Computed values

Sn₄CGe₃ (space group P3m1) / PBEsol / cell volume per atom 25.1 Å³ per atom
PbInAlF₆ (space group P312) / vdW-DF-C09 / cell volume per atom 17.2 Å³ per atom